DFT results

β-Si3N4 (0001) surface with NH2 and NH densities of 6.0 and 6.0 nm⁻², respectively, reaction N-AlMe2* + NH3 + NH3 → N-AlMe(NH2)* + CH4 + NH3 (co-reactant's ligand exchange; following N-H* + AlMe3 → N-AlMe2* + CH4; the grafted Al is bonded to one N and two NH2 of the surface), surface cell area 1.50 nm² | transition-state theory on r²SCAN+rVV10 (remark: this method missed its lab check on barriers) | log₁₀ of the first-order rate constant for reaction from the adsorbed state, in s⁻¹, at 100 °C -7.6 | log₁₀ of the first-order rate constant for reaction from the adsorbed state, in s⁻¹, at 200 °C -3.7 | log₁₀ of the first-order rate constant for reaction from the adsorbed state, in s⁻¹, at 300 °C -1.1 | log₁₀ of the first-order rate constant for reaction from the adsorbed state, in s⁻¹, at 400 °C 0.7
clean cobalt (0001) surface, reaction Cl* + SiMe3* → SiMe3Cl (ligand's removal by a reducing agent's fragment; following SiMe3Cl → SiMe3* + Cl*; the grafted Si is bonded to three Co of the surface), surface cell area 0.84 nm² | transition-state theory on RPBE//r²SCAN+rVV10 (remark: not checked against measurements; the products lie above the transition state) | log10 of the rate constant in s⁻¹ at 100 °C -3.8 | log10 of the rate constant in s⁻¹ at 200 °C -0.3 | log10 of the rate constant in s⁻¹ at 300 °C 1.9 | log10 of the rate constant in s⁻¹ at 400 °C 3.5
low-cristobalite SiO2(101) with 4.9 single silanol groups per square nanometre, reaction O-HfCl3* + tBuOH → O-HfCl2(OtBu)* + HCl (co-reactant's ligand exchange; following O-H* + HfCl4 → O-HfCl3* + HCl; the grafted Hf is bonded to one O and one OH of the surface), surface cell area 1.63 nm² | transition-state theory on r²SCAN+rVV10 (remark: this method missed its lab check on barriers; the products lie above the transition state) | log₁₀ of the first-order rate constant for reaction from the adsorbed state, in s⁻¹, at 100 °C 2.6 | log₁₀ of the first-order rate constant for reaction from the adsorbed state, in s⁻¹, at 200 °C 4.6 | log₁₀ of the first-order rate constant for reaction from the adsorbed state, in s⁻¹, at 300 °C 6.0 | log₁₀ of the first-order rate constant for reaction from the adsorbed state, in s⁻¹, at 400 °C 6.9
clean (001)-oriented Si0.75Ge0.25 surface with a 2×1 surface unit cell, reaction SiH3CH3(g) → SiH2CH3* + H* (dissociative adsorption) at the two atoms of one dimer (bare Si and bare Si), surface cell area 2.41 nm² | transition-state theory on r²SCAN+rVV10 (remark: this method missed its lab check on barriers; one random arrangement of the alloy) | log₁₀ of the first-order rate constant for reaction from the adsorbed state, in s⁻¹, at 800 °C 10.5 | log₁₀ of the first-order rate constant for reaction from the adsorbed state, in s⁻¹, at 1000 °C 10.8